* SbScSeSTe in Cm: r2SCAN+D3(BJ) volume 26.9 Å³/atom
* HgMg3S2Te2 in R3m: HSE06 volume 28.3 Å³/atom
* Li2Pb2Se3 in C2/m: PET-OMAD-S (machine-learned potential) volume 24.5 Å³/atom
* Ca3MgSe4 in P-43m: PBEsol volume 32.2 Å³/atom